{"compound": "ordered Cd0.5Hg0.5S(10-10) slab", "space_group": "R-3m", "system": "film thickness 4.7 Å", "method": "MACE-MPA-0 (machine-learned potential)", "surface energy [J/m2]": 0.38}
{"compound": "CoFe6Pd5(001) slab", "space_group": "Immm", "system": "film thickness 11.2 Å", "method": "PBEsol", "net magnetic moment [μB/atom]": 1.75}
{"compound": "HfPtS3Se", "system": "P_Se in a sheet, 16.7% P substitution", "method": "HSE06", "theoretical widest gap near the Fermi level [eV]": 1.421, "theoretical gap between filled and empty levels [eV]": 1.421, "net spin moment of the cell [μB]": 1, "largest spin moment on one atom [μB]": 0.422}
{"compound": "CSi3Sn(11-20) slab", "space_group": "R3m", "system": "film thickness 5.5 Å", "method": "optPBE-vdW", "density of states within about 0.2 eV of the Fermi level [states/eV per atom]": 0.249}
{"compound": "Co3V", "space_group": "Pm-3m", "system": "Nb_V, 1-in-8 replacement", "method": "optB88-vdW", "density of states within about 0.4 eV of the Fermi level [states/eV per atom]": 1.008}
{"compound": "Pd8Cu3", "space_group": "C2/m", "system": "(100) surface, 8.3 Å film", "method": "HSE06", "density of states within about 0.2 eV of the Fermi level [states/eV per atom]": 0.637}
{"compound": "CaMnCl6", "space_group": "C2", "method": "HSE06", "largest spin moment on one atom [μB]": 3.299}
{"compound": "K4Sb2Zn(11-20) slab", "space_group": "R-3m", "system": "film thickness 8.9 Å", "method": "HSE06", "theoretical band gap [eV]": 0.85}
{"compound": "Hf3Y4", "space_group": "I4/mmm", "method": "HSE06", "volume [Å³/atom]": 28.4}
{"compound": "Br6Rb2Re", "space_group": "Fm-3m", "method": "PBEsol", "remark": "not the ground state", "lattice constant a [Å]": 10.44, "density [g/cm³]": 4.883, "mean distance to the nearest neighbour [Å]": 2.769, "mean distance from Rb to its 12 nearest neighbours [Å]": 3.693, "measured": "a = 10.49 Å (K2PtCl6 type, X-ray powder diffraction)"}
{"compound": "Ge3Se4TeY8", "space_group": "R-3m", "system": "neutral B_i, 32-atom cell, chemical potentials of the pure elements", "method": "MACE-MPA-0 (machine-learned potential)", "formation energy [eV]": 2.00}
{"compound": "ordered Sn0.5Ge0.5O2(100) slab", "space_group": "I4_1md", "system": "film thickness 9.8 Å", "method": "HISS", "theoretical smallest direct gap [eV]": 3.563}